DFT results

MgCu5 in Cmmm, fixed MgNi5 cell
functional: DFT-PBEsol
D(E) averaged from about 0.2 eV below to about 0.2 eV above EF: 0.295 states/eV per atom

LaAu4ZnIn in I-4m2
functional: GAM
calculated band gap: 0.00 eV